Compound	Symmetry	Method	Remark	Result
MgCdSSe	P3m1	DFT (PBEsol)	-	computed bandgap energy 1.62 eV
MgNiP	P4/nmm	PET-OMAD-S (machine-learned potential)	-	isotropic shear modulus μ (Hill approximation) 49.58 GPa; isotropic Young's modulus in the Voigt–Reuss–Hill (VRH) scheme 128.6 GPa; stiffness matrix element C11 168.1 GPa; stiffness matrix element C12 60.05 GPa; stiffness matrix element C13 78.08 GPa; stiffness matrix element C33 186.1 GPa
Rb2AgZrOF5	I4mm	SevenNet-l3i5 (machine-learned potential)	-	volume per atom 19.2 Å³ per atom
K2PbBiSb	Ima2	SCAN	doubtful: it includes the strain energy of another functional's geometry	K2PbSb2–K2PbBi2 mixing energy (Ibam endmembers as reference) 1.155 meV atom⁻¹
Z phase (CrNbN)	-	LDA (VWN)	-	electronic density of states near the Fermi level (within about 0.2 eV) 0.378 states/eV per atom
La2PAs	R-3m	DFT (PBEsol)	-	volume per atom 27.6 Å³ per atom
ordered MgSn0.5Ge0.5N2	No. 31	r2SCAN meta-GGA	doubtful	harmonic mean of the directional hole effective masses 0.746 m_e
BBr3	P63/m	rVV10	-	minimum optical phonon frequency ω_min at the Γ point (imaginary modes negative) 32.51 cm^-1
SnZrMg6	No. 38	optB88-vdW	doubtful	electronic density of states near the Fermi level (within about 0.2 eV) 0.598 states/eV per atom
ordered Zn0.5Cd0.5N6	No. 1	HSE06 hybrid DFT	doubtful: the cell and its end members may not have kept one structure	ZnN6–CdN6 mixing energy (C2 endmembers as reference) -1.194 meV atom⁻¹
ScLaSe2	No. 123	HISS+SOC	-	volume per atom 24.8 Å³ per atom
TiMoRuPt	Ama2	r2SCAN meta-GGA	-	density 12.12 g/cc; mean nearest-neighbour distance 2.513 Å; a 4.933 Å; cell length b 7.029 Å; c-axis lattice parameter 6.953 Å; mean Ti-site bond distance (CN = 14) 2.869 Å